Simulation summary

We ran r2SCAN with semicore states on a Ga atom (bonded to 4 O at 1.81 to 1.89 Å) in underdense amorphous InGaZnO4 of density 5.53 g/cm³ (pristine structure from quench run 8) (remark: such values missed their lab check; a learned potential made the glass) and found that its ⁷¹Ga quadrupolar coupling constant C_Q is -18.6 MHz.